| Formula | Symmetry | Theory | Number density of carriers of each sign without doping at 600 K [per cm³] | Number density of carriers of each sign without doping at 900 K [per cm³] |
|---|---|---|---|---|
| cubic Sr2AuSb | Fm-3m | HSE06 with spin–orbit coupling | 6.6e+16 | 1.6e+18 |